Calculated properties

With PBEsol ΔSCF on r2SCAN+rVV10 geometries, we obtain for an N atom (in C7H12HfNO2; bonded to 2 C and Hf; accepting an H bond from O) of the adsorbed product of the step O-Hf(C5H5)(NMe2)2* + H2O2 → O-Hf(C5H5)(NMe2)(OOH)* + HNMe2 (earlier: HfCp(NMe2)3 binds at O-H and loses NMe2 as HNMe2) on α-cristobalite SiO2(101) with 4.9 single silanols per nm² (coverage 0.61 per nm²) (remark: not checked against measurements; the product may have lower forms) a core-level N 1s binding-energy shift (relative to N bonded to 2 C and Hf in gaseous HfCp(NMe2)3) of 0.22 eV. With HSE06 ΔSCF on r2SCAN geometries, we obtain for a defect pair of an interstitial H atom and a C-for-N substitution (H_i–C_N) in beta-trisilicon tetranitride in #176 (charge 0, on the N site with 3 Si at 1.73 to 1.74 Å, atom: N with 3 Si at 1.72 to 1.74 Å, 2.5 Å from the defect) (remark: such values missed their lab check) a core-level N 1s binding-energy shift (relative to the same site in the perfect crystal) of -0.10 eV and a core-level N 1s binding-energy shift (relative to the mean over N's sites in the perfect crystal) of 0.00 eV. Calculations on an N atom (bonded to 2 C and Hf; accepting an H bond from O; one of 2 alike) of intact adsorbed HfCp(NMe2)3 on OH-terminated m-HfO2(-111) (terminal OH: 2.3 nm⁻², bridging OH: 2.3 nm⁻²) (surface coverage 0.76 nm⁻²) with HSE06 ΔSCF on r2SCAN+rVV10 geometries (remark: not checked against measurements) yield a core-level N 1s binding-energy shift (relative to N bonded to 2 C and Hf in gaseous HfCp(NMe2)3) of 0.19 eV. Calculations on antisite N on the Ga sublattice (N_Ga) in gallium mononitride (charge +2, atom: N with 3 Ga at 1.86 to 1.88 Å, 2.7 Å from the defect) with PBEsol ΔSCF on r2SCAN geometries (remark: such values missed their lab check) yield a core-level N 1s binding-energy shift (relative to the perfect crystal) of -0.74 eV. With PBEsol ΔSCF on r2SCAN geometries, we obtain for an N atom (bonded to 1 N at 1.35 Å and 3 Ti at 2.01 to 2.06 Å; 2.7 Å from the defect's centre; in the electrode's outer plane) at interstitial O (2.4 Å into the electrode from the electrode's outer plane) in a stack of monoclinic ZrO2(010) slab contacted on both sides by TiN(001), with a surplus of 5.5 O atoms nm⁻² (remark: atoms' shifts narrowly missed their lab check; one small model of the interface; includes a wider rearrangement of the stack; atoms move off their sites) a core-level N 1s binding-energy shift (relative to the same atom without the defect) of 0.45 eV, an initial-state part of the N 1s shift (relative to the same atom without the defect) of 0.11 eV and a final-state (screening) part of the N 1s shift (relative to the same atom without the defect) of 0.34 eV. Calculations on an N atom (in a molecule with no bond to the surface; bonded to H and 2 C; donating an H bond to O) of intact adsorbed pyrrole on Al2O3 (amorphous, 7.2 surface OH per nm²) (surface coverage 0.90 nm⁻²) with r2SCAN ΔSCF on r2SCAN+rVV10 geometries (remark: not checked against measurements; one small patch, and a learned potential made the glass; the surface is metastable, as it has a lower form; a bond of the surface opens) yield a core-level N 1s binding-energy shift (relative to N bonded to H and 2 C in gaseous pyrrole) of -1.37 eV, an initial-state part of the N 1s shift (relative to N bonded to H and 2 C in gaseous pyrrole) of -0.33 eV and a final-state (screening) part of the N 1s shift (relative to N bonded to H and 2 C in gaseous pyrrole) of -1.04 eV. Calculations on a Hf-for-Al substitution (Hf_Al) in aluminium nitride (charge +1, atom: N with 3 Al at 1.91 Å and 1 Hf at 2.05 Å, 2.0 Å from the defect) with r2SCAN ΔSCF (remark: such values missed their lab check) yield a core-level N 1s binding-energy shift (relative to the perfect crystal) of 0.76 eV, an initial-state part of the N 1s shift (relative to the perfect crystal) of 0.96 eV and a final-state (screening) part of the N 1s shift (relative to the perfect crystal) of -0.20 eV. With RPBE ΔSCF on r2SCAN+rVV10 geometries, we obtain for an N atom (in C2H6N; bonded to 2 C, and to 2 Ru of the surface) of the adsorbed product of the step Hf(NMe2)4 → Hf(NMe2)3* + NMe2* on clean Ru(0001) (surface coverage 0.99 nm⁻²) (remark: not checked against measurements; the product may have lower forms) a core-level N 1s binding-energy shift (relative to N bonded to 2 C and Hf in gaseous Hf(NMe2)4, after adding the adsorbate-free surface's work function) of 0.45 eV.